Simulation summary

Formula  Space group  Method  Result
NbSeBr  P6₃mc, #186  r2SCAN+D4  E_f -1.1 eV per atom
Li9NS3  Pm-3m  HSE06  calculated minimum direct band gap 3.49 eV